Simulation summary

According to DFT-PBEsol, Mn2RuZnC (P4/mmm) (remark: not the ground state) has a Poisson's ratio from the Hill-averaged bulk and shear moduli of 0.302, a longitudinal wave velocity of the polycrystalline aggregate of 6.363 km s⁻¹, a transverse elastic wave velocity in the polycrystal of 3.388 km s⁻¹ and a ΘD (elastic) of 500.1 K.

At the PET-OMat-S (machine-learned potential) level, Ti4CoSe8 (C2/m) (remark: without LO-TO splitting) shows a highest-frequency Γ mode without LO–TO splitting of 311 cm^-1.